{"formula": "tetragonal YOs2GeAs", "sg": "I4mm, No. 107", "xc": "HSE03", "bulk modulus [GPa]": 172}